DFT results

| formula | space group | functional | calculated band gap with SOC [eV] |
|---|---|---|---|
| BaPt3Si | P4mm | r²SCAN | 0.00 |